Computed values

* tetragonal AuPdZr$_{4}$ (P4/mmm, No. 123): DFT-r2SCAN (remark: without LO-TO splitting) highest phonon wavenumber at q = 0 (without LO–TO splitting) 226 cm^-1
* Hg2Cd2Se2TeS (P1): DFT-PBEsol ΔE$_{f}$ -0.35 eV/atom
* trigonal CaH$_{2}$S$_{2}$ (P$\bar{3}$m1, No. 164): PBEsol on HSE06 bands + spin-orbit coupling isotropically averaged electron mobility μ$_{e}$ at 300 K 32.47 cm²/Vs, mobility of electrons within the basal plane at T = 300 K 34.69 cm²/Vs, 300 K electron mobility along the crystallographic c-axis 28.04 cm²/Vs
* monoclinic InB$_{3}$As$_{2}$SbP (Pm, No. 6): PET-MAD-S 1.6 (machine-learned potential) B$_{0}$ 74 GPa